Crystal & Symmetry & Method & Elastic constant (C44) [GPa] & Elastic constant (C55) [GPa] & Elastic constant (C66) [GPa] \\
\hline
CuInZrSe2S & Cmcm & r²SCAN & 17.1 & 31.2 & 23.0 \\